Formula; Space group; Case; Functional; Remark; Result; expt.
Sr₂TeI₂; R3̄m; -; rev-vdW-DF2; -; atomic volume 41.7 Å^3/atom; -
TiMn₂Te₆; C2/m; +4.5% shear strain between [010] and [001]; TM; -; "near-Fermi-level density of states (DOS, window half-width ≈ 0.2 eV) 0.492 states/eV per atom; spin polarization near E_F -32.72 %; largest on-site spin moment 2.829 μB"; -
ZnTe; P6₄22; -3.6% biaxial strain in the (11-20) plane, other dimensions held; HLE17; -; m_h* (harmonic average over directions) 0.219 m₀; unstrained ZnTe (zinc blende, F-43m): hole mass = 0.6 m_e (single value)
ordered Cs₂AuP₀.₅Sb₀.₅; Amm2; -; HSE; -; "crystal density 5.662 g/cm³; average nearest-neighbour interatomic distance 3.082 Å; unit-cell edge length a 7.092 Å; cell length b 11.39 Å; c-axis length 7.831 Å; Sb-site bond length averaged over the 2 nearest neighbours 2.679 Å"; -
ordered Sn₀.₅Ge₀.₅Si₂C₂; Cm; -; GGA-PBEsol; -; atomic volume 13.0 Å^3/atom; -
Zr6IrCo; I4/mmm; on the lattice of Ti6IrCo; GGA-PBEsol; -; near-Fermi-level density of states (DOS, window half-width ≈ 0.2 eV) 0.820 states/eV per atom; -
HgSiS; P3m1; -; TM; doubtful: it includes the strain energy of another functional's geometry; ΔH_f -0.08 eV/atom; -
LaRhNiSnSb; P4/nmm; -3% biaxial strain in the (100) plane; r²SCAN; -; "c-axis length 10.18 Å; crystal density 8.998 g/cm³; average nearest-neighbour interatomic distance 2.646 Å; shortest La–neighbor distance in the first coordination shell 3.276 Å; longest La bond length in the first coordination shell 3.455 Å; ε_⊥ (normal to the (100) plane) 2.681 %"; -